Calculated properties

crystal; functional; field at which the electron impact ionization coefficient reaches 10⁴ cm⁻¹ [MV/cm]
20 µm of 2H-BP, doped to 2e15 cm⁻³; PBE bands corrected to HSE06 with PBE electron-phonon scattering, in an energy-diffusion equation; 1.14
20 um 3C-BN with 2.5E15/cm3 doping; PBE bands corrected to HSE06 with PBE electron-phonon scattering, in an energy-diffusion equation; 7.37
17 µm of 3C-BN, doped to 2e15 cm⁻³; PBE bands corrected to HSE06 with PBE electron-phonon scattering, in an energy-diffusion equation; 7.37
4H-Al3GaN4 layer (d = 20 µm, doping N = 4·10¹⁵ cm⁻³); PBE bands corrected to HSE06 with PBE electron-phonon scattering, in an energy-diffusion equation; 6.31